crystal	space group	system	method	remark	surface energy [J/m2]
Co3 Sc2 Zr1	P4/mmm	(1 0 1) facet, 11.8 Å film	r²SCAN	-	2.25
Co1 Ni1 Pt1 Si3	R3m	(11-20) facet, 7.4 Å film	optB88-vdW	doubtful: it includes the strain energy of another functional's geometry	1.69
Ba6 Pt1 S5	C2/m	(0 1 0) facet, 6.7 Å film	HSE	-	0.77
Cu1 Ir1 O4	I4_1md	(1 1 0) facet, 6.6 Å film	HSE	doubtful: it includes the strain energy of another functional's geometry	1.07
Ba1 Cu2 Si1	Pmmn	(1 0 0) facet, 8.3 Å film	GGA-PBEsol	-	0.96
Cr1 Rh3	P6_3/mmc	(0001) facet, 6.3 Å film	r²SCAN	doubtful	2.14
Cu1 Hf1 Zr2	P4/mmm	(1 1 0) facet, 4.4 Å film	optB88-vdW	doubtful: it includes the strain energy of another functional's geometry	1.69
Fe6Co	R-3m	(0001) surface, 5.7 Å film	GGA-PBEsol	-	3.20
ordered In0.8Ga0.2Te	Immm	(0 1 0) facet, 12.3 Å film	r2SCAN+SOC	doubtful: it includes the strain energy of another functional's geometry	0.17
As1 Rh1 S1	P2_13	(1 1 0) facet, 12.2 Å film	r2SCAN+D3(BJ)-ATM	-	1.89
Co1 Ir5	P-62m	(10-10) facet, 4.0 Å film	PBEsol+SOC	not the ground state	3.16
S1 Sc1 Se1	C2/m	(0 0 1) facet, 20.2 Å film	HSE	-	0.32
cobalt ditelluride (CoTe2)	C2/m	(1 0 0) facet, 9.6 Å film	HSE	doubtful: it includes the strain energy of another functional's geometry	0.60
Li1 Se2 Tl1 Zn1	C2/m	(0 1 0) facet, 8.3 Å film	HSE	-	0.30
As3 Cu1 Ge2	Imm2	(1 0 0) facet, 5.9 Å film	PET-OMat-S (machine-learned potential)	-	0.52
Ag1 Ni1 Zn4	C2/m	(1 0 0) facet, 4.3 Å film	PET-OMat-S (machine-learned potential)	-	0.90
Mo1 Ru7	P-6m2	(11-20) facet, 4.1 Å film	r²SCAN	-	3.15
hcp Ru	P63/mmc	(10-11) surface, 10.2 Å film	r²SCAN	-	3.18
potassium lanthanum sulfide (KLaS2)	R-3m	(11-20) facet, 8.5 Å film	r2SCAN+D3(BJ)-ATM	-	0.81
In1 Sn1 Sr2	Fm-3m	(1 1 0) facet, 8.5 Å film	PET-OMat-S (machine-learned potential)	-	0.40
La5AgZn4	P4/mmm	(110) surface, 10.5 Å film	HSE	doubtful: it includes the strain energy of another functional's geometry	0.81
Ir1 Ru1 Sc1 Zr1	F-43m	(1 1 0) facet, 4.5 Å film	GGA-PBEsol	-	2.01
YPdAs	Pnma	(100) surface, 3.5 Å film	PET-OMAD-S (machine-learned potential)	-	1.26
Al3 Zn1	C2/m	(0 1 0) facet, 8.4 Å film	LDA	doubtful: it includes the strain energy of another functional's geometry	1.07